crystal & space group & case & method & result \\
\hline
Sb1 Si1 Zr1 & P4/nmm & - & r²SCAN & volume per atom 20.4 Å³ per atom \\
Cs1 Ga1 H3 & P$\bar{1}$ & neutral gallium vacancy (VGa) & r²SCAN & change in total supercell magnetisation on introducing a vacancy 1 μ_B \\
Al2 F1 La1 O5 Sr1 & Cmcm & - & r²SCAN & B$_{0}$ 178 GPa \\
Cu3PSe3S & Cm & - & HSEsol & calculated direct gap E$_{g}$^dir 1.51 eV; calculated band-gap energy (incl. SOC) 1.37 eV; volumetric mass density 5.31 g/cc; formation energy with respect to competing phases 15 meV/atom \\
Li11Ti24N36 & Cmmm & - & r²SCAN & magnetic moment 0.00 μB/atom \\
Co3 N4 Si1 (230) & Pmn2$_{1}$ & - & r²SCAN & surface energy σ 1.39 J/m² \\
HfZrAl2C2N2 & R-3m & - & r²SCAN & shear modulus of elasticity 137 GPa; E-modulus 338 GPa \\
Ba3Ag4 & Immm & - & r²SCAN+rVV10 & B$_{0}$ 27 GPa \\